DFT results

HSE gives a (11-20)-oriented film of ordered W<sub>0.5</sub>Mo<sub>0.5</sub>Ge (ca. 10 Å thick, outermost germanium exchanged for arsenic) a calculated bandgap energy of 0.00 eV. r2SCANh predicts that yttrium indium selenide (YInSe<sub>2</sub>) [R-3m] has a calculated bandgap energy of 1.43 eV. HSE predicts that francium rubidium manganese fluoride (FrRbMnF<sub>6</sub>) [F-43m] has a calculated bandgap energy of 5.60 eV. HSE gives Ce<sub>2</sub>SO<sub>3</sub> [Pn-3m] a calculated bandgap energy of 2.60 eV. HSE12s gives a (100)-oriented surface of intermetallic TaW<sub>4</sub>Mo<sub>4</sub> [I4/mmm] (thickness t = 14.2 Å) a calculated bandgap energy of 0.00 eV. r2SCAN+D3(BJ) predicts that B<sub>2</sub>S<sub>2</sub>O<sub>9</sub> [C2] has a calculated bandgap energy of 7.78 eV. HSE predicts that a (100)-oriented surface of iron silicide (Fe<sub>13</sub>Si<sub>2</sub>) [C2/m] (thickness t = 11.3 Å) has a calculated bandgap energy of 0.00 eV. GGA-PBEsol predicts that Cu<sub>2</sub>AlBS<sub>4</sub> [I-4] has a calculated bandgap energy of 1.80 eV. HSE gives LaAgOSe [P4/nmm] a calculated bandgap energy of 2.16 eV. GGA-PBEsol predicts that the (11-20) surface of Fe2CoNi [R3m] (3.7 Å film) has a calculated bandgap energy of 0.00 eV. r2SCAN+SOC gives a (001)-oriented surface of intermetallic SrPd<sub>5</sub>Bi<sub>2</sub> [Immm] (thickness t = 11.5 Å) a calculated bandgap energy of 0.00 eV. HSE gives a (010)-oriented surface of La<sub>3</sub>Pt<sub>2</sub>NiZnSn<sub>2</sub> [Amm2] (thickness t = 19.4 Å) a calculated bandgap energy of 0.00 eV. HSE gives a (11-20)-oriented surface of intermetallic Pt<sub>2</sub>Ni<sub>3</sub>Sn<sub>4</sub> [P3m1] (thickness t = 8.3 Å) a calculated bandgap energy of 0.00 eV. r²SCAN gives a (10-11)-oriented surface of lithium strontium silver phosphide (Li<sub>2</sub>SrAg<sub>2</sub>P<sub>2</sub>) [R-3m] (thickness t = 7.4 Å) a calculated bandgap energy of 0.46 eV. HSE gives BeAg2SnTe3S [P1] a calculated bandgap energy of 1.33 eV. r2SCAN+rVV10 predicts that titanium tin tantalum selenide (TiSn<sub>2</sub>TaSe<sub>8</sub>) [P2/m] has a calculated bandgap energy of 0.00 eV. HSE predicts that TiGaAl [I41/amd] has a calculated bandgap energy of 0.00 eV. HISS+SOC predicts that gold rhodium oxide (AuRhO<sub>2</sub>) [P6<sub>3</sub>/mmc] has a calculated bandgap energy of 2.25 eV. HSE gives a (0001)-oriented film of intermetallic Mn<sub>3</sub>Co (ca. 8 Å thick, outermost cobalt exchanged for ruthenium) a calculated bandgap energy of 0.00 eV. HSE predicts that a (100)-oriented surface of barium scandium phosphide (BaScP) [P4/nmm] (thickness t = 10.5 Å) has a calculated bandgap energy of 0.00 eV. HSE12 gives intermetallic Pd<sub>8</sub>AuZn<sub>2</sub> [C2/m] a calculated bandgap energy of 0.00 eV. HSE predicts that a (100)-oriented surface of hafnium titanium chromium nitride (Hf<sub>2</sub>TiCrN<sub>4</sub>) [I-4m2] (thickness t = 10.9 Å) (remark: doubtful) has a calculated bandgap energy of 0.00 eV. GGA-PBEsol predicts that ordered YCu<sub>4</sub>Al<sub>1.5</sub>Ga<sub>0.5</sub> [P-4m2] has a calculated bandgap energy of 0.00 eV. N12-SX gives ordered HfSe<sub>1.25</sub>Te<sub>0.75</sub> [Pm] a calculated bandgap energy of 0.32 eV. r2SCANh predicts that LaH<sub>2</sub>Br [C2/m] has a calculated bandgap energy of 3.30 eV. rev-vdW-DF2 predicts that a (100)-oriented surface of beryllium boride (Be<sub>4</sub>B) [P4/nmm] (thickness t = 10.0 Å) has a calculated bandgap energy of 0.00 eV. HSE gives titanium selenide (Ti<sub>3</sub>Se) [I-4] a calculated bandgap energy of 0.00 eV. HSE gives a (101)-oriented surface of intermetallic Ca<sub>4</sub>AlSn<sub>3</sub> [I4/mcm] (thickness t = 13.3 Å) a calculated bandgap energy of 0.00 eV. r²SCAN predicts that a (110)-oriented surface of intermetallic Ca<sub>5</sub>Ga [P4/mmm] (thickness t = 10.6 Å) has a calculated bandgap energy of 0.00 eV. r2SCAN+D4 gives intermetallic AgCu<sub>4</sub> [I4/mmm] a calculated bandgap energy of 0.00 eV. r²SCAN gives intermetallic Cu<sub>2</sub>Pd<sub>4</sub>AuSn [Amm2] a calculated bandgap energy of 0.00 eV. GGA-PBEsol gives the (110) surface of Ta4W5Mo [P4/mmm] (6.8 Å film) a calculated bandgap energy of 0.00 eV.